Simulation summary

HSE06 gives hexagonal Ga₂PdPtTi₂ (#187) (at 4 GPa) an average volume per atom of 14.7 Å^3/atom.
PBEsol predicts that tetragonal IrMo₂Si₃ (#123) (+1% biaxial strain in the (110) plane) (remark: without LO-TO splitting) has a highest phonon wavenumber at q = 0 (without LO–TO splitting) of 367 cm-1.